First-principles data

Calculations on the gas-phase reaction MoO2(acac)2 + cyclo[NHSiH2NHSiH2] → MoO2(cyclo[NSiH2NHSiH2])(acac) + Hacac (second reactant: a molecular model of a silazane ring of two Si; surface modeled: silicon nitride; Hacac: acetylacetone (enol), acac: acetylacetonate) with r2SCAN-D4//ωB97X-D3(BJ) (ωB97X-V for some structures) (remark: not checked against measurements; the saddle lies below the separated products; a structure keeps a stray imaginary mode) yield an activation enthalpy at 298 K relative to the separated reactants on the singlet surface of -0.2 kJ/mol.
With PW6B95-D3(BJ)//ωB97X-D3(BJ), we obtain for the vapor-phase conversion of WCl6 to W(CH3C(O)O)Cl5 by protonolysis with CH3C(O)OH (byproduct HCl) (remark: the same calculation in ωB97M-V missed its lab check on activation energies; part of the path wasn't followed, so the barrier may be higher) an activation enthalpy at 298 K relative to the separated reactants on the singlet surface of 78.1 kJ/mol.